Simulation summary

[r2SCAN+U+rVV10] LiCr3Cl8 (R-3m): average atomic basin volume of lithium from Bader analysis = 3.5 Å3, average atomic basin volume of chromium from Bader analysis = 10.3 Å3, average atomic basin volume of chlorine from Bader analysis = 27.5 Å3